First-principles data

crystal, space group, case, functional, remark, result
bare non-crystalline Al2O3, -, "one impact of a neutral 50 eV Ar atom, incidence: normal, impact parameters: 0.83 Å (O, 1.5 Å deep) and 1.21 Å (Al, 1.9 Å deep), slab temperature: 0 K, depth origin: topmost host atom, positive downward", r2SCAN molecular dynamics, "one trajectory, not a mean; a learned potential made the glass", kinetic energy of the slab (at 0.8 fs) 0.00 eV; kinetic energy of the slab (at 5 fs) 0.00 eV; kinetic energy of the slab (at 9.2 fs) 0.04 eV; kinetic energy of the slab (at 13.5 fs) 1.30 eV; kinetic energy of the slab (at 17.1 fs) 7.44 eV; kinetic energy of the slab (at 19.1 fs) 11.92 eV
amorphous In-Ga mixed oxide with a molar In-to-Ga ratio of 2:1, -, "O atom (bonded to 4 In at 2.08 to 2.33 Å), melt-quench model no. 8, without defects", r2SCAN with semicore states, such values missed their lab check; a learned potential made the glass, quadrupole coupling C_Q of ¹⁷O 3.05 MHz
conversion of cyclo[C(CH3)(NCH3)N(CH3)Si]* into SiN(C(CH3)(NCH3))(CH3)* on nickel(111), -, -, harmonic transition-state theory on r2SCAN+rVV10//rev-vdW-DF2, the same calculation in rev-vdW-DF2 missed its lab check on barriers; the saddle has no imaginary mode on a rigid slab, log10 of the backward rate constant in s⁻¹ (300 °C) 7.0
aqueous [Zn(C2H8N2)3]²⁺ ion, -, "octahedral, singlet, ligand bound by 6 amine N; ligand, in any protonation state: ethylenediamine", B3LYP-D4/C-PCM with no outer waters, -, highest harmonic wavenumber 3564 cm-1
amorphous solid Ti36Al54O10, -, prepared by the melt-quenching technique, r2SCAN on PBEsol geometries, a learned potential made the glass, rough share of the projected density of states at the Fermi level (on Ti) 89 %; rough share of the projected density of states at the Fermi level (on Al) 9 %; rough share of the projected density of states at the Fermi level (on O) 2 %
"the aqueous oxidation of the Si-Si bond of Si(OH)F-Si on an edge of a ten-atom cage cut from silicon and capped with H, as on a (100) face (a cluster model of silicon) by H2O2 with HF", -, "3 further explicit waters, etchant at 1 mol/L, its parts already together, multistep oxidation", B3LYP-D4/C-PCM, this method missed its lab check, Gibbs energy rise at 25 °C (between the two points that set ωB97M-V's barrier) 63.2 kJ/mol
monoclinic hafnium(IV) oxide, P21/c, "(C_O + Sn_Hf) complex, charge +1, spin 1/2, on the O site with 3 Hf at a mean 2.08 Å, about C1 symmetry, nucleus: O with 2 Hf at 1.99 to 2.10 Å and 1 Sn at 2.06 Å, 2.8 Å from the atom with the most spin", r2SCAN on HSE06 geometries, this charge is never the stable one, quadrupole coupling eQVzz/h of ¹⁷O -1.51 MHz; net spin on the atom (in its Voronoi cell) 0.020 electrons
monoclinic zirconium(IV) oxide, P21/c, "Ga_Zr, charge +2, spin 3/2, about C1 symmetry, nucleus: O with 1 Ga at 2.17 Å and 2 Zr at 2.29 to 2.36 Å, with the most spin", DD-PBE0 on HSE06 geometries, "a lower, rearranged state exists", isotropic ¹⁷O hyperfine coupling a -16.0 MHz; axial ¹⁷O hyperfine coupling b (A∥ = a + 2b) -41.8 MHz; quadrupole coupling eQVzz/h of ¹⁷O -13.7 MHz; net spin on the atom (in its Voronoi cell) 0.913 electrons
As in the Mo Σ17 (530)[001] symmetric tilt GB (bcc), -, one segregated atom for every 0.87 nm² of boundary, r²SCAN, this method missed its lab check, segregation energy from a substitutional site in bulk Mo (negative if bound) (most stable site) -1.03 eV
amorphous In-Ga mixed oxide with a molar In-to-Ga ratio of 1:1, -, "O atom (bonded to 2 In and 1 Ga; 2.71 Å from the defect) at an O vacancy with one H 3.4 Å away (charge -1; as H on metal; the missing O was bonded to 3 In and 1 Ga; the metals nearest to the vacant site are In at 1.5 Å, In at 2.0 Å, Ga at 2.2 Å, In at 3.3 Å and Ga at 3.6 Å)", r²SCAN, "not checked against measurements; a learned potential made the glass; metals trap two of the electrons, and in HSE06 such forms are almost never as stable as charge +1; without the cell's charged background, about 0.2 eV higher per unit of positive charge; with the core hole its sign may differ", initial-state O 1s binding-energy shift (relative to its element's mean in the defect-free film) -0.15 eV; initial-state O 1s binding-energy shift (relative to the same atom without the defect) -0.29 eV
clean Pt(111) single-crystal surface, -, "ordered monolayer of the phosphonic acid C6H2F5O3P (R-PO(OH)2 → RPO3H* + ½ H2, R = pentafluorophenyl)", optB88-vdW on rev-vdW-DF2 geometries, "not checked against measurements; a small difference, which magnifies errors; at one density or more, includes a rearrangement of the surface", "reaction energy per added molecule (on going from 3.00 to 3.75 per nm², negative if favourable) -2.6 eV; reaction energy per added molecule (on going from 3.75 to 4.28 per nm², negative if favourable) -0.7 eV"
a Si dangling bond (backed by three N) with P in place of the Si near the interface of SiO2 on Si3N4 (model 2), -, 2.3 Å into the amorphous Si3N4 from interface 1, TASK, one site in one model; a metastable level in HSE06; the defect moves or rebonds away from this site; its depth differs with its charge; the same calculation in HSE06 missed its lab check, transition level above valence band of amorphous Si3N4 (-1/-2) 2.39 eV
the reaction Ir(cod)(Cp)* → Ir(cod)* + (Cp)* on Ir(211), -, "cod: 1,5-cyclooctadiene", harmonic transition-state theory on optB88-vdW//rev-vdW-DF2, "the same calculation in rev-vdW-DF2 missed its lab check on barriers; the path may rise further; only an estimate, as no saddle converged", "log10 of the backward rate constant in s⁻¹ (300 °C, per site at unit coverages) -15.6"
amorphous Al2O3 on amorphous In3GaZn2O8, -, added N atom (bonded to 1 H at 1.03 Å and 3 O at 1.34 to 1.39 Å; 0.9 Å into the amorphous In3GaZn2O8 from the interface) at an O vacancy with added NH (charge +6; 0.6 Å into the amorphous In3GaZn2O8 from the interface) in a stack, r2SCAN ΔSCF on HSE06 geometries, atoms' shifts narrowly missed their lab check; one small model of the interface; includes a wider rearrangement of the stack; an unsure alignment; atoms move off their sites; the passivant doesn't stay bonded at the defect, "core-level N 1s binding energy (from the valence band maximum of amorphous In3GaZn2O8, calibrated to one measured line) 406.13 eV"
amorphous Ga-Zn mixed oxide with a molar Ga-to-Zn ratio of 1:1, -, "O atom (neighbours Ga at 1.83 Å (which has 4 O), Ga at 1.84 Å (4 O), Ga at 1.93 Å (4 O); 3.35 Å from the defect) at an O vacancy holding one H (charge +1; as H on metal; the missing O was bonded to 1 Ga and 2 Zn; nearest metals Zn at 1.7 Å, Zn at 2.0 Å, Ga at 2.9 Å, Ga at 3.0 Å and Ga at 3.4 Å)", r²SCAN, "not checked against measurements; a learned potential made the glass; without the cell's charged background, about 0.2 eV higher per unit of positive charge; with the core hole its sign may differ", initial-state O 1s binding-energy shift (relative to its element's mean in the defect-free film) 0.35 eV; initial-state O 1s binding-energy shift (relative to the same atom without the defect) -0.20 eV
the reaction ZrCl2* → ZrCl* + Cl* on Al-terminated D023-ZrAl3(110), -, -, RPBE//rev-vdW-DF2, this method puts whole depositions too far uphill, reaction energy (each species adsorbed separately) 0.00 eV
amorphous HfO2 on amorphous In3GaZn2O8, -, O atom (bonded to 1 In at 2.02 Å and 2 Hf at 2.05 to 2.17 Å; 2.3 Å from the defect's centre; 0.3 Å into the amorphous In3GaZn2O8 from the interface) at an O vacancy (charge +2; 0.7 Å into the amorphous In3GaZn2O8 from the interface) in a stack, PBEsol ΔSCF on HSE06 geometries, atoms' shifts narrowly missed their lab check; one small model of the interface, core-level O 1s binding-energy shift (relative to the mean line inside the amorphous In3GaZn2O8 without the defect) 0.15 eV; initial-state part of the O 1s shift (relative to the mean line inside the amorphous In3GaZn2O8 without the defect) 0.04 eV; final-state (screening) part of the O 1s shift (relative to the mean line inside the amorphous In3GaZn2O8 without the defect) 0.11 eV
"SiH2I2(ads) → SiH2I(ads) + I(ads) on MoSi2(112) (tetragonal, Si termination, Cl precoverage 8.1 nm⁻²)", -, A = 1.24 nm², harmonic transition-state theory on optB88-vdW//rev-vdW-DF2, "the same calculation in rev-vdW-DF2 missed its lab check on clean surfaces' barriers; the surface itself rearranges; the layer has a lower arrangement that the search missed; the layer rearranges into a higher form than its reference, and a lower one may exist; may include a further rebuilding of the surface; the barrier may be too low, as DFT didn't follow the whole path", log10 of the forward rate constant in s⁻¹ (200 °C) -11.5; log10 of the forward rate constant in s⁻¹ (300 °C) -7.3; log10 of the forward rate constant in s⁻¹ (400 °C) -4.3
clean Ge(001) 2×1, -, "reaction AsH2C(CH3)3(g) → AsHC(CH3)3* + H* (dissociative adsorption; AsHC(CH3)3 goes to the Ge atom and H to the Sn atom) at neighbouring atoms of two dimers in one row (bare Ge and bare Sn), surface supercell of 2.56 nm²", r2SCAN+rVV10, not checked against measurements, adsorption energy before reaction (negative if bound) -1.26 eV; reaction energy (from the separated reactants to the product) -1.24 eV
MgZnO2 (Pmc21) with Hf on 6.25% of the Mg sites (1.3×10²¹ cm⁻³), -, "ordered alloy, periodic array of neutral dopants, at the undoped r2SCAN lattice", r²SCAN, not checked against measurements, mean linear lattice strain if the cell were freed 0.692 %; lattice strain along a if the cell were freed 0.885 %; lattice strain along b if the cell were freed 0.649 %; lattice strain along c if the cell were freed 0.543 %; linear lattice strain per dopant density 5.23 Å³; theoretical change in the band gap from the dopants' lattice strain alone -0.060 eV
breaking of the silicon-silicon bond in SiH(SiH3)2-SiH3 (a molecular model of silicon) by the HF2⁻ ion in water, -, "2 additional explicit water molecules, 1 M etchant, associative mechanism", ωB97M-V/C-PCM//B3LYP-D4, this method missed its lab check; the change with temperature is unreliable, "log10 of the Eyring rate per bond in s⁻¹ (80 °C, 1 mol/L of etchant) -4.3"
hexagonal La2O3, P-3m1, "Sb on La's site, net spin 0 μB at charge +2 and 1 μB at charge +1, in a metastable form at charge +1", r²SCAN, one charge is never the lowest (negative U); this method missed its lab check, transition level above valence band (+2/+1) 2.55 eV; transition level below conduction band (+2/+1) 1.68 eV
clean bixbyite In2O3(111) surface, -, "etch step COF2(g) → COF (on 1 In and 1 O) + F (on 2 In), with the surface's In-O parted (COF2 breaking its C-F bond), in-plane cell area of 1.78 nm²", HSE06-D3(BJ)//r2SCAN+rVV10, not checked against measurements, reaction energy (from the separated reactants to the product) -2.27 eV
Cu migration along the Ti-terminated Ir(111)/TiN(111) coincidence interface, -, "16:13 heterointerface supercell, azimuthal angle 13.9°, misfit strain of 0.8% and 0.8% accommodated in TiN", RPBE, "the same calculation in r2SCAN missed its lab check; an idealized interface; metastable, as the host can rebuild around the defect", energy of the pair of substitutional Cu and a vacancy on Ir sites above the most stable state of Cu there 1.17 eV
reaction Al(C2H5)(acac)* → Al(acac)* + C2H5* on Al/Ru-terminated RuAl(110), -, acac: acetylacetonate, optB88-vdW//rev-vdW-DF2, this method puts whole depositions too far uphill, reaction energy (each species adsorbed separately) 0.29 eV
zinc-blende indium monophosphide, -, "(Be_In + P_In) complex, charge 0, Cs symmetry, local vibrational mode: the 9th highest of 13 found about its light atoms, in a phonon gap", r²SCAN, "its lab check passed, but had no case like this; further local modes may be missing", harmonic wavenumber 249 cm-1
an O vacancy with added NH near the interface of amorphous HfO2 on amorphous SiO2, -, 1.2 Å into the amorphous HfO2 from interface 1, HISS, one site in one model; a metastable level in HSE06; the passivant doesn't stay bonded at the defect; includes a wider rearrangement of the stack; the same calculation in HSE06 missed its lab check, transition level above valence band of amorphous HfO2 (+3/+2) 2.72 eV
6-fold site of α-AlF3(01-12), -, "reaction Al* + 3 F* + 2 CH3SH(g) → Al vacancy + AlF(SCH3)2(g) + 2 HF(g) at a top Al atom (originally bonded to 6 F), cell area 1.92 nm²", ωB97M-V//r2SCAN+rVV10, r2SCAN+rVV10 missed its lab check on which materials etch, overall reaction energy per atom removed 7.04 eV
near-interface O vacancy in HfO2/GaN(0001), -, "N-face (000-1) GaN/a-HfO2 interface 2, site 1.9 Å into the HfO2, bonded to 2 Hf", HSE, one site in one model; one charge is only metastable; a nearby site is lower; a lower state of another sort isn't counted; includes a wider rearrangement of the stack; not converged with the cell's size; a lower structure may be missing; this method missed its lab check; includes rebonding, mass-weighted displacement ΔQ between the charge states (+2/-1) 20.4 amu^½ Å
zircon-type ZrSiO4, -, "(La_Zr + N_O) complex, charge 0, spin 1, about Cs symmetry, nucleus: O with 1 Si at 1.63 Å and 2 Zr at 2.15 to 2.30 Å, 2.59 Å from the atom with the most spin, mean of 2 alike", DD-PBE0 on HSE06 geometries, the ground state is unsure, isotropic ¹⁷O hyperfine coupling a -8.67 MHz; axial ¹⁷O hyperfine coupling b (A∥ = a + 2b) -5.96 MHz; quadrupole coupling eQVzz/h of ¹⁷O -2.42 MHz; net spin on the atom (in its Voronoi cell) 0.064 electrons
amorphous As2Se3, -, "one NH3 molecule, at one cell's bottleneck, centred 2.27 Å from the nearest atom of the undisturbed glass, closest contact H to Se 2.64 Å", r2SCAN on r2SCAN+rVV10 geometries, not checked against measurements; a learned potential made the glass; a lower path may be missing, "barrier to permeation (highest point of the easiest path through the glass, relative to the free gas) 0.64 eV; barrier to diffusion (highest point of the easiest path through the glass, relative to the lowest site) 1.20 eV"
a free-standing (101) film of 6 cation layers cut from tetragonal (P42/nmc) Hf0.5Zr0.5O2, -, "indexed on a 3.6 × 3.6 × 5.2 Å cell, Hf and Zr in alternate planes, bare, doped with 1 Zn for Hf and 1 O vacancy per 45 Å² cell, dopants in the middle layers", LDA on r2SCAN+rVV10 geometries, not checked against measurements; the doped film is only metastable; includes a rearrangement of a face, solution energy (taking up wurtzite ZnO and giving off monoclinic HfO2) 1.663 eV per Zn; magnitude of the change on doping in the vacuum-level step 0.21 eV